Within PET-OMAD-S (machine-learned potential), tetragonal W₂MoGe₃Si₃ (I4mm) is found to have a formation energy of -0.29 eV per atom. Within HSE, Zr_{Ta} (next to 7 Mo and 7 Ta) in rhombohedral Ta₃Mo₂ (R3̄m) (substitution level 1/21) is found to have a density of states within about 0.4 eV of the Fermi level of 0.650 states/eV per atom. Within MACE-MPA-0+D3(BJ) (machine-learned potential), Mn substituting for Bi (site 2 of 3) in Bi2Te (P-3m1) (1 in 24) is found to have a substitution energy of 0.29 eV. the (110) tetragonal Ti₄Ga₅Sn surface (P4/m) (9.0 Å thin film) was studied in r²SCAN, where its work function equals 3.68 eV. Within vdW-DF2, V_{Cu}⁰ in orthorhombic NiCuSn₂ (Pmma) (32-site supercell, all Δμ = 0 relative to the elemental phases) (remark: doubtful: it includes the strain energy of another functional's geometry) is found to have a formation energy of -0.13 eV. triclinic AgZnGaTe₃ (P1) was studied in GGA-PBEsol, where its volume equals 29.2 Å³ per atom. Within PET-MAD-S 1.6 (machine-learned potential), tetragonal AgPd₂Bi (P4/mmm) is found to have a volume of 18.5 Å³ per atom. As_{Ge} in rhombohedral Cu₅Ge (R32) (substitution level 1/4) was studied in r²SCAN, where its lattice constant a equals 4.476 Å, its lattice constant c equals 12.57 Å, its mean distance from the doped site to its 12 nearest neighbours equals 2.593 Å and its change in volume per atom equals 0.582 %.